First-principles data

Formula & Symmetry & Method & Net moment [μB per atom] \\
\hline
Sr₂CuO₂Br & R-3m & r2SCAN & 0.00 \\
Zn₁₆S₁₅Cl & I-43m & r2SCAN & 0.00 \\
Ba₂AuO₂Br & R-3m & r2SCAN+rVV10 & 0.00 \\
Ga₁₆AsN₁₅ & P3m1 & r2SCANh & 0.00 \\
LaOs2B2 & Fddd & r2SCAN+rVV10 & 0.00 \\
cubic antiperovskite Ba₃SnO & - & r2SCAN+rVV10 & 0.00 \\
Y₂MgIr₂ & Immm & r2SCAN & 0.00 \\
Zr₂Ir₂Cd & Immm & r2SCAN & 0.00 \\